Calculations on RuNO2F6 (space group Cmmm, no. 65) (at 1.5 GPa) with HSE06+D3(BJ) yield a net magnetic moment of 0.30 μB per atom.

With LDA, we obtain for SnPd2AgAu2 (space group P-4m2, no. 115) (remark: doubtful: it includes the strain energy of another functional's geometry) a formation energy of 0.15 eV per atom.

When SnO2 (cassiterite, P42/mnm) is measured, the formation enthalpy is -581 kJ/mol (298 K). With r²SCAN+D3(BJ)-ATM, we obtain for tin dioxide (space group P3221, no. 154) a formation energy of -1.47 eV per atom.

Calculations on CoNiS2 (space group P-4m2, no. 115) (+1% uniaxial strain along [100]) with HSE06 (remark: doubtful: the cells may be in different spin or electronic states, so their differences needn't come from the stated change) yield a theoretical band gap of 0.40 eV.

Calculations on Bi2Ga4AsSb (space group P3m1, no. 156) with r2SCAN yield a formation energy of -0.12 eV per atom.

Calculations on Cu3CdPd2 (space group P4/mmm, no. 123) with HSE06 yield a theoretical band gap of 0.00 eV.

Calculations on PdTa (space group Pmma, no. 51) with rev-vdW-DF2 yield a volume of 16.2 Å³ per atom.

Calculations on GeSb4Se7 (space group P-3m1, no. 164) with rVV10 yield an elastic constant C44 of 27.55 GPa and a Poisson's ratio (Hill average) of 0.248.